DFT results

| Crystal | Symmetry | System | Method | Remark | Result |
|---|---|---|---|---|---|
| tetragonal SbVO4 | I-4m2 | - | DFT (PBEsol) | not the ground state | mean density of states in a window of roughly ±0.2 eV centred on E_F 0.346 states/eV per atom; spin polarization P close to the Fermi level 67.05 % |
| tetragonal In5AsSb4 | I-4m2 | (1 0 0) slab, 7.0 Å thick layer | PET-MAD-S 1.6 (machine-learned potential) | - | E_surf 0.51 J/m2 |
| rhombohedral ScIn3O6 | R3 | Ga incorporated on the In sublattice (site 1 of 3), 1/9 substitution | DFT (PBE) | - | cell parameter a 5.479 angstrom; c lattice constant 14.62 angstrom; average of the 6 shortest interatomic distances from the doping site 2.078 angstrom; ΔV_atom/V_atom -2.231 % |
| monoclinic VHfS4 | P2/m | two-dimensional crystal, N = 2 layers | PBE+D3(BJ) | - | electron work function 5.86 eV |